The initial uptake of MoCl5 after the inhibitor aniline (100 Pa; a full layer wherever it stays) on bare Mo(110) versus 4H-SiC(0001), with one OH on each top Si atom (at 10 Pa precursor) was studied in transition-state theory on r2SCAN+rVV10 (no better than guessing on published processes) (remark: this method missed its lab check on sticking probabilities; first steps on ideal surfaces, not a film's selectivity; this approach missed its lab check on selectivity; uptake on hydroxylated SiC may be too high), where its decimal log of the ratio of uptake rates on Mo(110) and on OH-terminated SiC at 250 °C equals 8.4.